According to r2SCAN, an extra Ge atom in hydrogenated amorphous silicon, with 10% H (Fermi level at mid-gap) (remark: not checked against measurements; a learned potential made the glass; no lower charge was tried) has a charge state with the lowest formation energy of 0.00 e.
According to HSE06 on r2SCAN geometries, Te on Sb's site at the Ga core of the 30° Shockley partial in GaSb (F-43m) (Burgers vector 1/6⟨112⟩, line along ⟨110⟩, glide plane (111), core structure: glide set, with its core atoms paired along the line, one defect per 17.3 Å of line) (remark: not checked against measurements; an electronic state is unsure) has a most stable charge state at the dislocation core with the Fermi level at mid-gap of 1 e and a lowest-formation-energy charge state in the bulk crystal, EF at midgap of 1 e.